hybrid DFT (HSE06) predicts that a (101) slab of tetragonal Fe₅Co₄Pd [P4/m, tetragonal] (10.4 Å film) (remark: doubtful) has a spin polarization around the Fermi energy of 64.98 %.

DFT (r2SCAN) gives cubic Ca₆VO₈ [Fm3̄m, cubic] a spin polarization around the Fermi energy of 100 % and a largest single-site spin moment (m_max) of 1.011 Bohr magnetons.